Simulation summary

| Crystal | Symmetry | System | Method | Remark | Result |
|---|---|---|---|---|---|
| Zr4CoPd | P4/mcc | (101) surface, 8.2 Å film | PBEsol | - | electronic density of states near the Fermi level (within about 0.2 eV) 1.173 states/eV per atom |
| trigonal V-Mo-Cr compound V2Mo3Cr4 | #164 | (10-10) face, t_film = 7.3 Å | HSE06 | - | electronic density of states near the Fermi level (within about 0.2 eV) 0.591 states/eV per atom |
| LaRhNiSnSb | P4/nmm | (100) surface, 6.6 Å film | r2SCAN | doubtful | electronic density of states near the Fermi level (within about 0.2 eV) 0.687 states/eV per atom |
| Sr6Sb3O2 | I4/mmm | (101) surface, 4.9 Å film | r2SCAN | - | electronic density of states near the Fermi level (within about 0.2 eV) 0.736 states/eV per atom |
| tetragonal Ca-Y compound CaY8 | #139 | - | BEEF-vdW | - | electronic density of states near the Fermi level (within about 0.2 eV) 1.792 states/eV per atom |
| Ir-Co-Zn compound Ir2CoZn | - | (110)-oriented film, ~8 Å thick, outermost Co replaced by Ru | PBEsol | - | electronic density of states near the Fermi level (within about 0.2 eV) 1.245 states/eV per atom; spin polarisation near the Fermi level -15.62 %; largest local magnetic moment (spin contribution) 1.204 μ_B |
| rhombohedral zirconium niobium selenide Zr3NbSe8 | #166 | freestanding sheet, layer number N = 1 | rev-vdW-DF2 | - | electronic density of states near the Fermi level (within about 0.2 eV) 0.382 states/eV per atom |
| Nb2Pd | Fmmm | (100) surface, 3.6 Å film | HISS+SOC | - | electronic density of states near the Fermi level (within about 0.2 eV) 0.755 states/eV per atom |